DFT results

Compound, Functional, Remark, Result
splitting of MoO(OH)I2* into co-products MoOI2* and OH* on the (321) face of molybdenum, harmonic transition-state theory on r²SCAN+rVV10//rev-vdW-DF2, "the same calculation in rev-vdW-DF2 missed its lab check on barriers; a bond is so stretched that an adsorbate may be little more than its pieces; the barrier may be far too high, as the path may not begin at the reactant's lowest pose", "lg(k_fwd/s⁻¹) at 200 °C 7.9; lg(k_fwd/s⁻¹) at 300 °C 8.8; lg(k_fwd/s⁻¹) at 400 °C 9.4; log10 of the reverse rate constant in s⁻¹ at 300 °C, per site at unit coverages 2.2"
"loss of one H atom from adsorbed CH3C(CH2)CH3 to the Ru(0001) surface, leaving CH3C(CH2)CH2* and H*", harmonic transition-state theory on r²SCAN+rVV10//rev-vdW-DF2, the same calculation in rev-vdW-DF2 missed its lab check on barriers, "lg(k_fwd/s⁻¹) at 200 °C 8.1; lg(k_fwd/s⁻¹) at 300 °C 9.0; lg(k_fwd/s⁻¹) at 400 °C 9.7; log10 of the reverse rate constant in s⁻¹ at 300 °C, per site at unit coverages 3.2; log10 of the fraction of gas-phase collisions with the surface that lead to reaction at 300 °C 0.0"